Computed values

According to HSE06, Sr2NiH4 (I4/mmm) has a theoretical energy gap of 0.56 eV.

According to HSE06, the (001) surface plane of Fe2CoPt3 (No. 10) (13.0 Å thick) has a theoretical energy gap of 0.00 eV.

According to r2SCAN, the (100) surface plane of Cu8P (No. 139) (7.6 Å thick) has a theoretical energy gap of 0.00 eV.

At the HSE06 level, SrAuAg (No. 62) shows a theoretical energy gap of 0.00 eV.